{"compound": "diffusion of the interstitial C along the Σ11 (113)[1-10] symmetric tilt grain boundary in L12 Al3Sc", "method": "r2SCAN", "remark": "not checked against measurements", "ΔE_seg (reference: same defect in bulk Al3Sc, negative = segregation favored) [eV]": -0.43}
{"compound": "diffusion of the pair of substitutional Mo and a vacancy on Al sites along the coincidence interface of Al3Sc(111) with O-terminated α-quartz SiO2(0001)", "system": "matched at 3:4 surface cells, rotated by 30°, SiO2 strained by 1.7% and 1.7%", "method": "RPBE", "remark": "the same calculation in r2SCAN missed its lab check; an idealized interface; a lower structure may exist", "ΔE_seg (reference: same defect in bulk Al3Sc, negative = segregation favored) [eV]": -2.06}
{"compound": "diffusion of the interstitial H along the coincidence interface of Al3Sc(111) with two sheets of graphene", "system": "matched at 3:16 surface cells, rotated by 30°, graphene strained by 1.8% and 1.8%", "method": "RPBE+D4", "remark": "the same calculation in r2SCAN missed its lab check; an idealized interface", "ΔE_seg (reference: same defect in bulk Al3Sc, negative = segregation favored) [eV]": -1.09}